Computed values

compound & symmetry & theory & static dielectric constant ε0 \\
\hline
CdMoTeO6 & P-421m & r2SCAN and r2SCAN+rVV10 & 23.1 \\